We ran r2SCAN+rVV10 with HSE06 band edges on a vacancy on the S sublattice in InSb<sub>2</sub>S<sub>4</sub>Cl (C2/m) (site 4i at 0.04 0 0.22) (remark: further charges may be stable) and found that its photoluminescence linewidth at 300 K for recombination of a valence-band hole with the defect in charge state -2 is 0.41 eV.
We ran r2SCAN+rVV10 with HSE06 band edges on Br incorporated on the Se sublattice in CsAsSe<sub>2</sub> (Pbca) (site 8c at 0.14 0.03 0.42) and found that its PL FWHM (300 K, electron capture, initial charge +1) is 0.47 eV.
When interstitial Mn in w-AlN is calculated with DD-RSH-CAM, the photoluminescence linewidth at 300 K for recombination of a valence-band hole with the defect in charge state +1 is 0.63 eV.
When a vacancy on the Te sublattice in sulvanite-type Cu<sub>3</sub>NbTe<sub>4</sub> is calculated with r2SCAN+rVV10 with HSE06 band edges, the PL FWHM (300 K, electron capture, initial charge +1) is 0.29 eV.